Calculated properties

Crystal & System & Theory & Remark & Result \\
\hline
reaction TiCpCl3* → Ti(cyclo[CCHCHCHCH])Cl3* + H* on Al-terminated γ-TiAl(110) precovered with 6.6 H per nm² & in-plane cell area 1.37 nm² & harmonic transition-state theory on rev-vdW-DF2 & this method missed its lab check on clean surfaces' barriers; the layer has a lower arrangement that the search missed; counts from the reactant's rearranged layer; the top may be too high, as its layer is in a higher form than the reactant's; may be too fast, as any rise to the separated fragments isn't counted & log10(reaction probability per collision from the gas) at 300 °C, site blocking by the layer ignored -0.5 \\
pristine β-Si$_3$N$_4$(0001) & Cl atom (bonded to Si, and to Si of the surface; Cl-Si 2.18 Å, Cl-surface Si 2.19 Å; one of 2 alike) of intact adsorbed Si2Cl6, surface coverage 0.67 nm⁻² & r2SCAN+rVV10 & the surface is metastable, as it has a lower form; partly dissociated, with a bond stretched by over 18%; at best metastable, as a reacted form is lower & height along the surface normal, measured from the adsorbate-free slab's topmost heavy atom 1.4 Å \\
a-Ga-Zn-O (cation ratio Ga:Zn = 5:1) & Ga atom (bonded to 4 O at 1.81 to 1.95 Å), non-defective cell, melt-quench realization 7 & HSE06 on r2SCAN geometries & such values missed their lab check; a learned potential made the glass & ⁷¹Ga C_Q 29.0 MHz \\
amorphous Ga$_2$O$_3$ (a-Ga$_2$O$_3$) & O atom (bonded to 3 Ga at 1.82 to 2.00 Å) (the lower in coupling of 2 such), non-defective cell, melt-quench realization 7 & DFT (r2SCAN) & such values missed their lab check; a learned potential made the glass & ¹⁷O NMR quadrupolar coupling parameter C_Q 5.90 MHz; asymmetry parameter η of the electric field gradient tensor 0.66 \\